First-principles data

Calculations on a Σ3(111) grain boundary in W with O at interstitial site 1 with LDA (CP2K, unrelaxed, minimal basis) yield a GB resistance-area product (RA) of 0.588 fΩ m².
With BEEF-vdW (Quantum ESPRESSO), we obtain for O* on the Ir(111)-supported Rh monolayer with +8% applied strain an E_ads(O) at 1/4 ML of -1.92 eV, an adsorption energy of oxygen on increasing the coverage from 1/4 to 1/2 ML of -1.55 eV, a work-function change Δφ at 1/4 monolayer of 0.41 eV and a surface-normal vibrational wavenumber of O at 1/4 ML of 369 cm⁻¹.
Calculations on As for Si in the film (site 9, with 7 Ti and 1 Si as neighbours) at a contact of amorphous Ti0.62Si0.38 on Si, sample 1 with a tunnelling model on HSE06 + SOC yield a log10(ρc [Ω·cm²]) of -9.11.
With PET-MAD (a learned potential), we obtain for Si hopping along O-Sn(for Si⁴⁺)-O at a rough Si(001)/SiO2 interface (around 13: Si-O-Si 132° and 121°) an E_form vs. the atom in crystalline Si of 0.864 eV and a reaction energy ΔE for the diffusion step of 0.696 eV.
With HSE06 + SOC, we obtain for P for Si in the film (site 3, with 3 Ti, 1 Ge and 2 Si as neighbours) at a contact of amorphous Ti0.50(Si,Ge)0.50 on Si0.5Ge0.5, sample 17 a dopant segregation energy referenced to the bulk of -1.07 eV and a change in electron barrier height (ΔΦB,n) of 0.00441 eV.
With r²SCAN (our DFT code, free layers: 2, k points: 18, layers: 6), we obtain for oxygen on Ag(111) at -4.5% strain an E_ads(O) at 1/4 ML of -0.247 eV and a work-function change Δφ at 1/4 monolayer of 1.41 eV.
With PET-MAD (a learned potential), we obtain for a Σ17(410) grain boundary in Mo, second form, with C in hole 1 and its tight atom taken out a segregation energy per defect of -2.07 eV, a γGB of 1.49 J m⁻² and a GB excess volume of 0.266 Å.
With HSE06 + SOC, we obtain for substitutional Se on Si site 2 (1 Ge and 3 Si neighbors) in layer 3 of the a-Ti0.33(Si,Ge)0.67/Si0.5Ge0.5 interface (sample 4) a dopant segregation energy referenced to the bulk of -1.04 eV and a change in electron barrier height (ΔΦB,n) of -0.206 eV.
Calculations on O* on the Cu(111)-supported Ni monolayer with -2% applied strain with the mean of r²SCAN and BEEF-vdW yield an E_ads(O) at 1/4 ML of -2.53 eV, an adsorption energy of oxygen on increasing the coverage from 1/4 to 1/2 ML of -1.51 eV, an O adsorption energy (θ = 1/2 → 1 ML) of 0.0674 eV, a work-function change Δφ at 1/4 monolayer of 0.74 eV, a surface-normal vibrational wavenumber of O at 1/4 ML of 504 cm⁻¹ and an energy cost of switching the first and second atomic layers with O on the surface of 0.33 eV atom⁻¹.
Calculations on the S-substituted (11-24) grain boundary of Ru (large-volume site) with PET-MAD (a learned potential) yield a segregation energy per defect of -0.21 eV, a γGB of 1.59 J m⁻² and a GB excess volume of 0.850 Å.
With kinetic Monte Carlo on the mean of r²SCAN and BEEF-vdW, we obtain for oxygen adsorbed on W(110) after dosing 30 L O2 at 200 K a θO of 0.97 ML.
With r²SCAN (VASP, relaxed), we obtain for C for Si in the film (site 11, with 4 Ti and 3 Si as neighbours) at a contact of amorphous Ti0.50Si0.50 on Si, wide sample 5 a dopant segregation energy referenced to the bulk of -0.851 eV, a change in electron barrier height (ΔΦB,n) of 0.0542 eV and a volume expansion caused by the dopant of -1.18 Å^3.
Calculations on indium incorporated in the film on the Si site surrounded by 4 Ti and 3 Si atoms (site 10) in wide sample 10 of silicon contacted with amorphous Ti0.50Si0.50 with a tunnelling model on HSE06 + SOC yield a log10(ρc [Ω·cm²]) of -8.51.
With PET-MAD (a learned potential), we obtain for Ru (21-30) GB with C_i (site 1) + O_i (site 2) a segregation energy per defect of -1.14 eV, a γGB of 0.311 J m⁻² and a GB excess volume of 0.471 Å.
Calculations on the Ru (10-11) GB with interstitial C (site 1) and a host vacancy (tight site) with PET-MAD (a learned potential) yield a segregation energy per defect of -0.942 eV, a γGB of 0.849 J m⁻² and a GB excess volume of 0.719 Å.
Calculations on gallium diffusing via Si⁰–Si³⁺–O at the SiO2/Si(001) interface (model A, entry 5, Si–Si bond length 2.33 Å, Si–O–Si bond angle 131°) with PET-MAD (a learned potential) yield a reaction energy ΔE for the diffusion step of 1.52 eV and a migration energy of 1.83 eV.